Calculated properties

Nb2Mo2C3 [C2/m] was studied in r²SCAN, where its elastic tensor component C11 equals 388 GPa, its elastic tensor component C12 equals 141 GPa, its elastic tensor component C13 equals 182 GPa, its elastic tensor component C22 equals 470 GPa, its elastic tensor component C23 equals 120 GPa and its elastic tensor component C33 equals 459 GPa.
MgRuZn4 [Immm] was studied in r²SCAN, where its dNN(Zn–Zn) equals 2.45 angstrom and its Mg–Ru nearest-neighbor distance equals 2.71 angstrom.
Within r²SCAN, Zr6PtSn [Pm-3] is found to have a plasma energy of 3.08 eV, a root-mean-square Fermi velocity of 2.60 ×10⁵ m/s and a product of resistivity and mean free path of 15.0 ×10⁻¹⁶ Ω m².
Within HSE, Sr3PrRhO6 [R-3c] (remark: 4f levels left out) is found to have a theoretical Eg (direct) of 3.85 eV.
La5Zn2Te [I4/mcm] was studied in r²SCAN, where its density of states at the Fermi level with spin-orbit coupling equals 0.98 per eV per atom.
ordered Hf0.25Zr0.75Se2 [R-3m] was studied in r²SCAN+rVV10, where its bulk modulus equals 33 GPa.
Fe14IrGe [Cmmm] was studied in r²SCAN, where its mean Bader effective charge QB of Fe equals 0.11 e, its mean Bader effective charge QB of Ir equals -1.18 e and its mean Bader effective charge QB of Ge equals -0.32 e.
Within r²SCAN, CrNiSb2 [P-3m1] is found to have a shear modulus of 49.5 GPa, an elastic modulus of 126 GPa, a Poisson coefficient of 0.27, a density of 7.65 g/cm3, a bulk modulus of 90.4 GPa and a universal anisotropy of 0.23.
Within r²SCAN, V2WMoC3 [Cm] is found to have a mean V Bader volume of 8.3 Å^3, a mean W Bader volume of 14.1 Å^3, a mean Mo Bader volume of 13.4 Å^3 and a mean C Bader volume of 9.9 Å^3.
UON [Pnma] was studied in r²SCAN shifted to the HSE06 gap, where its theoretical absorption onset relative to the band gap equals 0.22 eV, its lowest photon energy with direct absorption coefficient α_dir ≥ 10 μm⁻¹ equals 2.50 eV, its α_direct at λ = 589 nm equals 0.00 per μm and its ideal solar conversion efficiency of a 0.5 micron thick PV cell without phonon-assisted absorption equals 13.6 %.
Within r²SCAN, Hf2MoPd [P4/mmm] is found to have a Hf–Mo nearest-neighbor distance of 2.83 angstrom and a Hf–Pd nearest-neighbor distance of 2.90 angstrom.
Within r²SCAN, AgSn2 [I4/mmm] is found to have an Ag–Sn nearest-neighbor distance of 3.05 angstrom.
ScMgRh4Ga2 [P4/mmm] was studied in r²SCAN, where its Ga 4p orbital occupancy per atom equals 2.3 and its band center ε_4p − EF of occupied Ga states equals -3.53 eV.
Within r²SCAN+rVV10, Bi2AlS4Cl [C2/m] is found to have a Cl 3p orbital occupancy per atom of 5.5 and an occupied Cl 3p band center relative to the valence band maximum of -2.32 eV.
Mo2Al13 [P-1] was studied in r²SCAN, where its CIELAB lightness L* equals 82, its colour parameter a* equals -1, its CIELAB b* equals -3 and its chroma C* equals 3.
Within r²SCAN, BaCa2Ag9 [R-3m] is found to have a ρ × λ (worst axis) of 25.2 ×10⁻¹⁶ Ω m².
Within r²SCAN, ScZrS [P4/nmm] is found to have a volume-normalised absorption cross-section of a small spherical particle in water over 400–700 nm of 22 μm²/μm³ and a volume-normalised absorption cross-section of a small spherical particle in water over 700–1350 nm of 8.9 μm²/μm³.
Within r²SCAN+rVV10, Dy(NO3)3 [P21/c] is found to have a shear modulus of 15.8 GPa, an elastic modulus of 40.1 GPa, a Poisson coefficient of 0.27, a density of 3.68 g/cm3, a bulk modulus of 26.0 GPa and a universal anisotropy of 1.6.
C13H13ClCuN2O3 [P-1] was studied in HSE, where its theoretical Eg (direct) equals 3.23 eV.
Within r²SCAN+U, ScCrTaO6 [P42nm] is found to have an effective mass of electrons of 5.50 mₑ.
Within r²SCAN+U+rVV10 shifted to the HSE06 gap, NaVI4 [P-1] is found to have a static refractive index n(0) of 2.29, an ε∞ of 5.24, a n(589 nm) of 2.16, a long-wavelength refractive-index anisotropy of 0.263, a birefringence value (Δn) at λ = 589 nm of 0.370 and a lowest photon energy with direct absorption coefficient α_dir ≥ 1 μm⁻¹ of 1.63 eV.
Y2Ni5Si4 [Fmmm] was studied in r²SCAN, where its ρ × λ (worst axis) equals 15.3 ×10⁻¹⁶ Ω m².
CsVO(SO4)2 [P21/c] was studied in r²SCAN, where its electron effective mass along the b axis equals 3.5 mₑ.
MoPt2Cu [P4/mmm] was studied in r²SCAN, where its Pt–Cu nearest-neighbor distance equals 2.67 angstrom and its Mo–Pt nearest-neighbor distance equals 2.74 angstrom.